First-principles data

Within rev-vdW-DF2, Zr(NEtMe)4 adsorbed on Mo(110), with half a layer of O in threefold hollows (2×1) (molecular adsorption, coverage 0.55 nm⁻²) (remark: not checked against measurements; at best metastable, as a reacted form is lower in r2SCAN+rVV10) is found to have an adsorption energy (negative if bound) of -2.03 eV. H2O adsorbed on 4H-SiC(0001), with one OH on each top Si atom (coverage 1.02 per nm², intact) was studied in r2SCAN+rVV10 (remark: not checked against measurements; an idealized termination), where its adsorption energy (negative if bound) equals -0.48 eV.